DFT results

Compound & System & Theory & Remark & Mean H-C ICOHP (added H bonded to 1 C) [eV] & Mean H-C bond order ICOBI (added H bonded to 1 C) \\
\hline
monolayer-H-terminated 4H-SiC(000$\bar{1}$), one H per surface C atom, after adsorbing 2.0 HF per nm² & 0.98 nm² surface cell & r²SCAN+rVV10 & a rebuilt layer, which a real surface needn't reach; from a provisional projection; on the hexagonally stacked one of this polytype's two terraces & -8.96 & 0.88 \\